Task: estimate the PBEsol result for Ba3Sc2Bi4 [C2/m, monoclinic] (+0.75% (100) biaxial strain) (remark: doubtful: the gap is so narrow that the bands may be inverted).
Answer: harmonic average of the effective mass of holes over crystal directions 0.390 m_0

Task: estimate the TASK result for a sheet of InSiTe3 (-1.5% biaxial strain in its plane).
Answer: harmonic average of the effective mass of holes over crystal directions 0.349 m_0

Q: What does LDA give for MnC4N6 [P42/mnm] (remark: not the ground state; doubtful)?
A: The harmonic average of the effective mass of holes over crystal directions is 6.380 m_0.

Q: What does r²SCAN give for calcium metavanadate [P-31m, trigonal]?
A: The harmonic average of the effective mass of holes over crystal directions is 1.502 m_0.

Q: What does r²SCAN give for MgZrTe2 [P63/mmc] (at 1 GPa)?
A: The harmonic average of the effective mass of holes over crystal directions is 0.645 m_0.

Task: estimate the r2SCAN+D3(BJ) result for C9H5N [P-1, triclinic] (+1.5% (010) biaxial strain) (remark: doubtful: the cell may not be fully relaxed).
Answer: harmonic average of the effective mass of holes over crystal directions 3.367 m_0

Q: What does PBEsol give for In2Ga3P5 [Imm2, orthorhombic] (+1.6% biaxial (100) strain at constant perpendicular cell length)?
A: The harmonic average of the effective mass of holes over crystal directions is 0.170 m_0, the E_strained − E_unstrained is 6.401 meV atom⁻¹ and the average in-plane stress (tensile positive) is 2.802 GPa.

Task: estimate the MGGAC result for C20H17ClN2O4 [P1, triclinic] (4 GPa) (remark: doubtful).
Answer: harmonic average of the effective mass of holes over crystal directions 2.573 m_0

Q: What does r2SCAN+rVV10 give for ilmenite-type MgGeO3 [R-3] (+0.5% uniaxial strain along [0001])?
A: The harmonic average of the effective mass of holes over crystal directions is 1.847 m_0.

Task: estimate the LDA result for chalcopyrite ZnSiP2 [I-42d].
Answer: harmonic average of the effective mass of holes over crystal directions 0.268 m_0
Measurements on it find a hole mass of 0.4 m_e.

Task: estimate the WC result for Li5PSe [P4/mmm] (remark: doubtful).
Answer: harmonic average of the effective mass of holes over crystal directions 0.454 m_0

Task: estimate the r2SCAN+D4 result for InGa3Al3As7 [R3m, rhombohedral] (-0.75% (0001) biaxial strain).
Answer: harmonic average of the effective mass of holes over crystal directions 0.257 m_0, E_strained − E_unstrained 1.361 meV atom⁻¹ and average in-plane stress (tensile positive) -1.263 GPa

Q: What does PBEsol give for CuNbO3 [R-3, rhombohedral] (remark: doubtful)?
A: The harmonic average of the effective mass of holes over crystal directions is 4.362 m_0.

Q: What does r2SCAN+D3(BJ) give for C2CdN2Se2 [P2_1/c, monoclinic]?
A: The harmonic average of the effective mass of holes over crystal directions is 1.289 m_0.

Q: What does HSE06 give for nickel oxide [R-3m, rhombohedral]?
A: The harmonic average of the effective mass of holes over crystal directions is 0.893 m_0 and the highest spin moment of any atom is 1.667 μ_B.
When it is measured, the ordered moment is 2 μB (rhombohedral, for Ni, neutron diffraction). When NiO (rocksalt, Fm-3m) is measured, the hole mass is 6 m_e.

Q: What does LDA give for Ga2Te2ClBr [Cm, monoclinic]?
A: The harmonic average of the effective mass of holes over crystal directions is 0.522 m_0.

Q: What does r2SCAN+D4 give for BaSr2O3 [C2/m, monoclinic] (remark: doubtful)?
A: The harmonic average of the effective mass of holes over crystal directions is 1.192 m_0.

Q: What does TASK give for Y2ZnPtO6 [C2/m]?
A: The harmonic average of the effective mass of holes over crystal directions is 1.607 m_0.

Q: What does LDA give for Cd2SeTe [P-4m2, tetragonal] (+3% uniaxial strain parallel to [100])?
A: The harmonic average of the effective mass of holes over crystal directions is 0.129 m_0, the E_strained − E_unstrained is 3.695 meV atom⁻¹ and the uniaxial tensile stress (negative in compression) is 1.300 GPa.

Q: What does BEEF-vdW give for CsNaTlBi [R3m, rhombohedral]?
A: The harmonic average of the effective mass of holes over crystal directions is 0.484 m_0.

Q: What does r2SCAN+D3(BJ)-ATM give for K2TaNbO6 [Cm, monoclinic] (uniaxially strained by +2% along [001], zero transverse strain)?
A: The harmonic average of the effective mass of holes over crystal directions is 1.676 m_0.

Q: What does PBEsol+D3(BJ) give for lithium oxide [Pnma, orthorhombic] (-1.5% uniaxial strain parallel to [001])?
A: The harmonic average of the effective mass of holes over crystal directions is 1.488 m_0.

Q: What does LDA give for SrTiO3 [P4mm] (on the lattice of BaTiO3) (remark: doubtful)?
A: The harmonic average of the effective mass of holes over crystal directions is 1.216 m_0.

Task: estimate the PBEsol+D3 result for Al6Te2Se3S [P3m1] (-2% biaxial strain in the (0001) plane).
Answer: harmonic average of the effective mass of holes over crystal directions 0.305 m_0

Task: estimate the rev-vdW-DF2 result for PbH3Cl [Cmc2_1, orthorhombic] (1 GPa) (remark: doubtful).
Answer: harmonic average of the effective mass of holes over crystal directions 1.213 m_0

Q: What does PBEsol give for ZrMoWO8 [Cm, monoclinic] (6 GPa)?
A: The harmonic average of the effective mass of holes over crystal directions is 1.850 m_0.

Q: What does PBEsol give for Cu2Tl2SiGeSe8 [C2, monoclinic]?
A: The harmonic average of the effective mass of holes over crystal directions is 0.143 m_0.

Task: estimate the LDA result for SnPtS4 [P3m1, trigonal] (-1% (0001) biaxial strain).
Answer: harmonic average of the effective mass of holes over crystal directions 1.135 m_0

Task: estimate the PBEsol+D3(BJ) result for CuHS [Aem2, orthorhombic].
Answer: harmonic average of the effective mass of holes over crystal directions 0.510 m_0

Task: estimate the r²SCAN result for Zr4Rh4SbAs3 [P-43m, cubic] (-2.25% uniaxial strain parallel to [001]).
Answer: harmonic average of the effective mass of holes over crystal directions 0.344 m_0, E_strained − E_unstrained 4.761 meV atom⁻¹ and uniaxial tensile stress (negative in compression) -3.514 GPa

Q: What does PBEsol give for InAl5P2As4 [Cm, monoclinic]?
A: The harmonic average of the effective mass of holes over crystal directions is 0.251 m_0.

Q: What does WC give for cubic calcium metasilicate perovskite (uniaxially strained by -4.5% along [001], zero transverse strain)?
A: The harmonic average of the effective mass of holes over crystal directions is 0.857 m_0, the E_strained − E_unstrained is 25.25 meV atom⁻¹ and the uniaxial tensile stress (negative in compression) is -21.27 GPa.